formula, space group, system, method, remark, result
the reaction AlH2Cl* → AlH2* + Cl* on Al/Co-terminated CoAl(110), -, -, harmonic transition-state theory on optB88-vdW//rev-vdW-DF2, the same calculation in rev-vdW-DF2 missed its lab check on barriers, "log10 k_fwd (s⁻¹) at 200 °C 3.1; log10 k_fwd (s⁻¹) at 300 °C 4.7; log10 k_fwd (s⁻¹) at 400 °C 5.8; log10 of the reverse rate coefficient in s⁻¹ per surface site at 300 °C, for unit coverages of the reacting species 9.9; log10 of the fraction of gas-phase collisions with the surface that lead to reaction at 300 °C 0.0"
(111) face of silicon with every top atom singly terminated by hydrogen and a subsequent HCl loading of 2.6 nm⁻², -, "recoil ejection of SiCl3 from the surface, center-of-mass impulse on SiCl₃ along the outward normal, with its Si atom 0.82 Å below the highest atom and 1 Si-Si bond to the substrate, cell area 1.15 nm², T = 0 K", r2SCAN molecular dynamics, this method missed its lab check on differences between elements' cohesive energies; the threshold for a recoil of one of its atoms alone could be quite different, threshold recoil energy Eth 3.90 eV; recoil-threshold to frozen-atom-removal energy ratio 1.37
HZO, Pc, "F_O–Si_Hf, polar orthorhombic polymorph, (001) planes occupied alternately by hafnium and zirconium, defect of net charge +1 at the oxygen position 2.04 to 2.13 Å from 2 Hf and 2.17 Å from 1 Zr", DFT (r2SCAN), "such values missed their lab check, which had only other elements; the frozen core may make Hf's shifts 10 to 20% too large", initial-state Hf 4f core-level binding energy shift relative to the pristine crystal for an atom 3.2 Å from the defect center 0.32 eV
reaction 3 Mo(C6H6)2(g) + 2 SiH3Cl(g) → Mo3Si(s) + 6 C6H6(g) + SiCl2(g) + 3 H2(g), -, -, RPBE//rev-vdW-DF2, "this method missed its lab check, putting depositions too far uphill", "electronic energy change of the reaction, ΔE -5.53 eV; reaction free energy at 200 °C with each gas at 1 bar -9.04 eV; reaction free energy at 300 °C with each gas at 1 bar -9.75 eV; reaction free energy at 400 °C with each gas at 1 bar -10.45 eV"
Al–C₂H₅ scission step Al[MeC(NMe)2](C₂H₅)* → Al[MeC(NMe)2]* + C₂H₅* on Al₃Sc(111) (Al/Sc-terminated), -, "Me-amd: N,N'-dimethylacetamidinate", RPBE//rev-vdW-DF2, -, activation energy from the adsorbed reactant 1.01 eV
gas-phase reaction CoCp(CO)(NH3) → CoCp(CO) + NH3, -, -, a collision-limit estimate on ωB97M(2)//PBE0-D3(BJ), not checked against measurements; a ground state's spin is unsure, upper-limit estimate of log10(k∞ / s⁻¹) at T = 200 °C 10.8; upper-limit estimate of log10(k∞ / s⁻¹) at T = 300 °C 11.7; upper-limit estimate of log10(k∞ / s⁻¹) at T = 400 °C 12.4
Si–C bond-breaking reaction of Si(OH)F₂-CH₂SiH₃ (a cluster modeling SiC or SiCO) with HF₂⁻ in water, -, "microsolvated by 3 extra waters, 1 mol/L etchant, associative route", LC-ωPBE-D3(BJ)/SMD//B3LYP-D4, this method missed its lab check, "Gibbs free energy of the third intermediate (adduct) relative to the separated reactants at 25 °C 20.5 kJ mol⁻¹; Gibbs energy of the fourth transition state relative to the separated reactants (Si-C breaks and H transfer, 25 °C) 117.9 kJ/mol; relative free energy of the product complex (PC) at 25 °C, with the sum of the isolated reactants set to zero -88.0 kJ mol⁻¹"
zinc-blende AlAs, F-43m, "Be on Al's site, charge -1, Td symmetry, local vibrational mode: the only one, 3-fold degenerate", PBEsol at r2SCAN's lattice, -, harmonic wavenumber for a supercell of 64 lattice sites with single-k-point sampling 469 cm-1
conversion of adsorbed CH₂C(C)O and adsorbed oxygen into adsorbed CHC(C)O and adsorbed OH on Mo(111), -, -, harmonic transition-state theory on RPBE//rev-vdW-DF2, "the barrier may be too low, as DFT didn't follow the whole path", "log10 of the forward rate constant in s⁻¹ at 200 °C, per site at unit coverages 0.8; log10 of the forward rate constant in s⁻¹ at 300 °C, per site at unit coverages 2.9; log10 of the forward rate constant in s⁻¹ at 400 °C, per site at unit coverages 4.4; log10 of the reverse rate coefficient in s⁻¹ per surface site at 300 °C, for unit coverages of the reacting species 6.0"
aqueous cleavage of the Si-O bond of Si(OSi(OH)3)F2-OSi(OH)3 (a cluster model of SiO2) by HF, -, "microsolvated by 3 extra waters, 1 mol/L etchant, associative route", r2SCAN-D4/SMD//B3LYP-D4, this method missed its lab check, Gibbs energy of activation at 25 °C taken as the largest increase from the reactants or any preceding minimum 28.2 kJ mol⁻¹; log10 of the reaction rate per bond in 1/s from the Eyring equation at 25 °C with 1 M etchant 7.9
V(110) substrate with a pseudomorphic Re coating, -, 3 ML film, r2SCAN+rVV10, the slab's magnetism may be an artefact, "workfunction 5.36 eV; closest film–substrate contact to V, first film layer 2.59 Å; QTAIM (Bader) charge per atom of the first layer -0.42 e; absolute Hirshfeld spin moment per atom of the top layer 0.00 μB; d-band center (εd) of the topmost layer relative to EF -1.04 eV"
an O vacancy holding one H in amorphous In-Ga oxide (In:Ga = 1:2), -, "mean over sites, Fermi level at the conduction band minimum, against ½O2 and ½H2", DFT (r2SCAN), "a learned potential made the glass; not checked against measurements; some of its traps are shallow in r2SCAN, and may ionise in a larger cell", "defect formation energy, q = -1 4.93 eV"
pristine Ru(0001), -, "tetrakis(tert-butoxo)hafnium adsorbed on a full inhibitor layer of ethanol (bound by EtOH → C2H5O* + ½ H2; 5.7 per nm²), 1.57 nm² of surface per supercell", transition-state theory on r2SCAN+rVV10, not checked against measurements; with estimated vibrations, base-10 logarithm of the rate constant for desorption of the intact molecule in s⁻¹ at 150 °C 11.8
electron attachment to an isolated Ga(O₂CH)₂ molecule with dissociation into neutral Ga(O₂CH) and the O₂CH⁻ anion, -, -, CCSD(T)//ωB97X-D3(BJ), not checked against measurements, thermodynamic threshold (T = 0 K) -1.09 eV
"Si0.5Ge0.5(100), with OH on each dimer's Si and H on its Ge, on alternate sides of the row, after replacing 0.8 OH per nm² by F", -, 1.23 nm² cell, HSE06//r2SCAN+rVV10, one random arrangement of the alloy; r2SCAN+rVV10 missed its lab check on level shifts, highest occupied state of the slab's upper half relative to the vacuum level -5.15 eV; E_LUMO − E_vac for the upper half of the slab -3.44 eV
copper dialuminide, I4/mcm, "Ti_Al-H_i pair, θ phase structure, 96-site supercell, 1.83 Å apart, sharing 3 host neighbours, H beside 3 Al", DFT (r2SCAN), "not checked against measurements; the interaction reaches far, so further shells and periodic images may matter", binding energy (positive for attraction) 0.171 eV
gas-phase dissociative electron attachment e⁻ + Pt(MeCp)Me → PtMe + MeCp⁻, -, -, B2GP-PLYP-D3(BJ)//ωB97X-D3(BJ), not checked against measurements; a ground state's spin is unsure, thermodynamic threshold (T = 0 K) 1.07 eV
gaseous ZrF4(SMe2)⁻, -, "doublet, in loosely held pieces, anion of: (dimethyl sulfide)tetrafluorozirconium", ωB97X-D3(BJ), -, zero-point energy 2.149 eV
Σ73 (981)[-111] symmetric tilt grain boundary in fcc Cu, -, -, DFT (r2SCAN), not checked against measurements; a lower structure may exist; the work of separation may be too high; may not be converged; may depend on the cell's size, work of separation 3.22 J/m²
deprotonation of [NbO(O₂)(OH)(H₂O)₃] to [NbO(O₂)(OH)₂(H₂O)₂]⁻ and H⁺ in aqueous solution, -, "ligand, in any protonation state: peroxide", ωB97M-V/SMD//B3LYP-D4 with 12 explicit outer waters plus a DLPNO-CCSD(T) correction found without them, the same calculation in ωB97M-V/SMD missed its lab check; the method's mean absolute error on like measurements is 1.9 log units, acid dissociation constant (pKa) at 25 °C 6.7
(100)-oriented TiO₂/ZrO₂ superlattice in the rutile structure, -, "1 and 1 cation planes in turn, stress-free, space group Cmc21", DD-PBE0 on r2SCAN+rVV10 geometries, not checked against measurements, computed VBM–CBM gap 4.20 eV
H interstitial near the SiO₂/4H-SiC(11̄00) interface, -, "2.0 Å into the 4H-SiC from interface 1, bonded to 1 C + 1 Si at charge +1, bonded to 1 C at charge -1", hybrid DFT (HSE06), one site in one model, "integrated spin density in charge state 0 1 μB; nearest-neighbour distance of the H atom (H–C), q = 0 1.09 Å; intrinsic atomic orbital charge, H atom, q = 0 0.15 e; peak single-atom spin from Hirshfeld population analysis, on Si, in the 0 charge state 0.53 μB"
"amorphous SiO2 with 4.1 OH per nm², carrying the product of O-H* + Mo(PhEt)2 → O-Mo(PhEt)(PhEt·H)*", -, "reaction Mo(PhEt)(PhEt·H)* + H2 → MoH(PhEt)* + PhEt·H2, 1.45 nm² of surface per supercell", ωB97M-V//r2SCAN+rVV10, not checked against measurements; a lower path may exist; one patch of a glass that a learned potential made; the precursor's own reaction is doubtful; the slab has a lower form, activation energy Ea referenced to the adsorbed state 1.05 eV; ETS − E(separated reactants) 0.96 eV
WS⁻ formation by gas-phase elimination of atomic F from WSF⁻, -, -, ωB97M-V//ωB97X-D3(BJ), "not checked against measurements; includes a large, rough spin-orbit shift; a ground state's spin is unsure", dissociation energy at 0 K 6.50 eV